Computed values

Formula & Symmetry & Case & Functional & V_O formation energy (RPA-corrected) [eV] \\
\hline
Ba1 O3 Ta1 & Pm-3m & neutral vacancy on the O sublattice & r²SCAN with the RPA's correction & 6.85 \\
K2MgNiSi2O7 & P312 & neutral O vacancy & r²SCAN+U with the RPA's correction & 6.22 \\
Al2 La3 O7 & I4/mmm & neutral vacancy on the O sublattice & r²SCAN with the RPA's correction & 6.11 \\
Bi1 Li3 O6 Zn2 & C2/m & neutral vacancy on the O sublattice & r²SCAN+rVV10 with the RPA's correction & 2.16 \\
La1 O6 Ta1 Ti1 & P312 & neutral vacancy on the O sublattice & r²SCAN with the RPA's correction & 6.10 \\
Nb1 O5 Sb1 & Cc & neutral vacancy on the O sublattice & r²SCAN with the RPA's correction & 2.86 \\
O8 Ta2 Te1 & P2_1/c & neutral vacancy on the O sublattice & r²SCAN with the RPA's correction & 2.53 \\
Mo2 O6 Rh1 & P4_2/mnm & neutral vacancy on the O sublattice & r²SCAN with the RPA's correction & 3.98 \\